GaAl3P2Bi2 (R3m, No. 160), +1.5% biaxial strain in the (0001) plane / GGA-PBEsol / lowest optical phonon frequency at Γ (imaginary shown as negative) 27.07 1/cm
CaPt6B2 (P6/mmm) / GGA-PBEsol / enthalpy of formation -0.6 eV per atom